- Ru(0001) (clean), gain peak (mostly the antisymmetric C-H stretch of CH3 bonded to N; the higher in wavenumber of 2 such) in the infrared difference spectrum (after less before, reacting groups only, field normal to the surface, 20 cm-1 line width) of the step Ti(NMe2)4 → Ti(NMe2)3* + NMe2*, computational cell 1.0 nm² in area: r2SCAN+rVV10 (remark: not checked against measurements; the product may have lower forms) gain in integrated IR intensity per cell, taken as that of one line of matching height 8.8 km/mol
- hydroxylated (101) face of α-cristobalite SiO<sub>2</sub> with 4.9 OH nm⁻² present as single silanols, gain peak (mostly the Si-O stretch of O bonded to Si and Sn) in the infrared difference spectrum (after less before, reacting groups only, field normal to the surface, 20 cm-1 line width) of the step O-SiMe3* + Sn(NMe2)4 → O-Sn(NMe2)3* + SiMe3(NMe2) (earlier: SiMe3(NMe2) binds at O-H and loses NMe2 as HNMe2), computational cell 1.6 nm² in area: r2SCAN+rVV10 (remark: not checked against measurements; the product may have lower forms) gain in integrated IR intensity per cell, taken as that of one line of matching height 230 km/mol
- amorphous InGaZnO<sub>4</sub> surface with 6.9 OH groups per nm², gain peak (mostly the O-H stretch of weakly hydrogen-bonded OH bonded to two Zn) in the infrared difference spectrum (after less before, reacting groups only, field normal to the surface, 20 cm-1 line width) of the step O-AlCl2* + H2O → O-AlCl(OH)* + HCl (earlier: AlCl3 monomer binds at O-H and loses Cl as HCl), computational cell 1.2 nm² in area: r2SCAN+rVV10 (remark: not checked against measurements; one small patch, and a learned potential made the glass; noisy force constants; the product may have lower forms) gain in integrated IR intensity per cell, taken as that of one line of matching height 12 km/mol
- Si(100)-(2×1), with one NH2 and one H on each dimer, and every NH2 on the same side of the row, gain peak (mostly the scissor of CH2 bonded to C and N) in the infrared difference spectrum (after less before, reacting groups only, field normal to the surface, 20 cm-1 line width) of the step N-H* + Hf(NEtMe)4 → N-Hf(NEtMe)3* + HNEtMe, 1.2 nm² cell: r2SCAN+rVV10 (remark: not checked against measurements; the product may have lower forms) gain in integrated IR intensity per cell, taken as that of one line of matching height 8.8 km/mol